crystal  space group  functional  formation enthalpy [eV/atom]
Ca2CdSe3  C2/c  r2SCAN+rVV10  -1.76